First-principles data

Crystal  Symmetry  Method  Formation energy [eV per atom]
AgGeO5Sb  C2/c, monoclinic  r²SCAN  -1.38
Cl4I2ReTl2  C2/m, monoclinic  r2SCAN+rVV10  -0.88
Co2O12Pm5  C2/m, monoclinic  r2SCAN+U  -2.80
Ga2LaPd2Sc  P-3m1, trigonal  r²SCAN  -0.90
Ca2Pd3RhSn4  P-4m2, tetragonal  r²SCAN  -0.68
CeCo2Cs2O6  R-3m, rhombohedral  r2SCAN+U  -1.96
Co2S6Ta9  P-62m, hexagonal  r²SCAN  -0.83
BaF8Na2Th  C2, monoclinic  r²SCAN  -3.91
CaCl8Na2Os  P2/m, monoclinic  r2SCAN+rVV10  -1.65
ordered Ba0.625Sr0.375  Cmmm, orthorhombic  r²SCAN  -0.02
Li2YScTe4  P2/m  r2SCAN+rVV10  -1.45
LaNiZn4  P-6m2, hexagonal  r²SCAN  -0.35
BiMnPt5  P4/mmm, tetragonal  r²SCAN  -0.33
C10H8CoN2O6V2  P-1  r2SCAN+rVV10  -0.69
LaRhAuSi2  I-4m2  r²SCAN  -0.82
AlNiTm  P-62m, hexagonal  r²SCAN  -0.65